DFT results

Q: What does DFT-r2SCAN give for Ba2CrWO6 (Fm-3m)?
A: The heat of formation is -2.78 eV per atom.

Task: estimate the DFT-PBEsol result for Ag5Pb2O6 (P-31m).
Answer: heat of formation -0.48 eV per atom

Q: What does DFT-HSE06 give for thortveitite-type manganese pyrovanadate?
A: The heat of formation is -2.34 eV per atom.

Q: What does r²SCAN+rVV10 give for ZnGa2SiP4 (I-42m)?
A: The heat of formation is -0.45 eV per atom.

Q: What does r²SCAN+rVV10 give for NaScTeSe (P3m1)?
A: The heat of formation is -1.60 eV per atom.

Q: What does r²SCAN+rVV10 give for InSiI5 (C2/c)?
A: The heat of formation is -0.47 eV per atom.

Task: estimate the DFT-r2SCAN result for Rb2Sr(O2)2He (I-42d).
Answer: heat of formation -1.36 eV per atom

Q: What does DFT-r2SCAN give for Co3Cu (P63/mmc)?
A: The heat of formation is 0.08 eV per atom.

Task: estimate the DFT-r2SCAN result for URe3B2 (P6/mmm).
Answer: heat of formation -0.22 eV per atom

Task: estimate the DFT-r2SCAN result for KZn2Sb2 (P-3m1).
Answer: heat of formation -0.30 eV per atom

Q: What does DFT-PBE give for NbB4 (C2/m)?
A: The heat of formation is -0.36 eV per atom.

Q: What does r²SCAN+U give for PbFe2V2O8F2 (C2/m)?
A: The heat of formation is -2.15 eV per atom.

Task: estimate the r²SCAN+rVV10 result for NaVN2 (C2/c).
Answer: heat of formation -0.75 eV per atom

Q: What does DFT-r2SCAN give for LiTcO(PO4) (Cmme)?
A: The heat of formation is -2.08 eV per atom.

Q: What does r²SCAN+rVV10 give for Cs2BeSiO4 (C2)?
A: The heat of formation is -2.64 eV per atom.

Task: estimate the r²SCAN+rVV10 result for NdPbSb3 (C2/m).
Answer: heat of formation -0.56 eV per atom